DFT results

| Compound | Space group | Case | Theory | Remark | Result |
|---|---|---|---|---|---|
| gaseous tetraethoxotitanium (Ti(OEt)4) | - | C atom (bonded to 2 H, O and C; one of 4 alike), isolated molecule | HSE06 ΔSCF on r²SCAN+rVV10 geometries | - | carbon 1s ionisation energy referred to the vacuum level and calibrated against one measured line 291.89 eV; C 1s binding energy shift relative to C bonded to 4 H in gas-phase CH4 1.05 eV |
| Os | P63/mmc | free-standing 1.53 nm diameter [2-1-10] nanowire, 36 atoms per repeat, 300 K, current along the wire | PBEsol + non-self-consistent spin-orbit coupling on rescaled r²SCAN geometries | not checked against measurements | conductance in the ballistic limit 31.0 G₀; ballistic conductance normalised to cross-sectional area 1.31 ×10¹⁵ S/m²; (G_bal/A)/(G_bal/A)_bulk 1.16; σ/σ_bulk (same constant τ) 0.779 |
| a-InGaZnO4 (cooling rate 270 K/ps) | - | O atom (bonded to 2 Ga and 1 Zn at 1.81 to 1.97 Å), defect-free, quenched sample 6 | LAK on r²SCAN geometries | such values missed their lab check; a learned potential made the glass | electric quadrupole coupling constant C_Q of the O-17 nucleus 4.97 MHz |
| *Al(CH3)F → *Al(CH3) + *F on RuAl(100) (Al-terminated) | - | - | r²SCAN+rVV10//rev-vdW-DF2 | the same calculation in rev-vdW-DF2 missed its lab check | ETS − EIS, with the adsorbed reactant as initial state 1.14 eV |
| pair of neutral Ga and Bi atoms in vacuum | - | lowest electronic state found, relative to the separate atoms | scalar-relativistic MP2 | not checked against measurements; lacks spin-orbit coupling, which matters here | interatomic potential at 1.1 Å 133.3 eV; interatomic potential at 1.2 Å 83.91 eV; interatomic potential at 1.3 Å 53.30 eV; interatomic potential at 1.4 Å 33.97 eV; interatomic potential at 1.5 Å 21.52 eV; interatomic potential at 1.6 Å 13.40 eV |
| 2H-molybdenum ditelluride | - | S_Te | HSE06 | - | only thermodynamically stable charge state 0.00 e |
| Zn/Ta co-substituted anatase TiO2 with 2 Zn and 4 Ta on the Ti sublattice per 12 f.u. | - | lowest arrangement found, stress-free | PBEsol | the same calculation in r2SCAN+rVV10 missed its lab check; these methods wrongly put other TiO2 phases below rutile | total energy with respect to the rutile phase -24.7 meV per formula unit |
| interstitial H in amorphous In-Zn oxide (In:Zn = 1:2) | - | 156-atom sample no. 7, Fermi level at the conduction band minimum, against ½H2 | DD-PBE0 | a learned potential made the glass; not checked against measurements; corrected for the glass's own relaxation | formation energy of the energetically most favourable site, charge +1 -0.95 eV |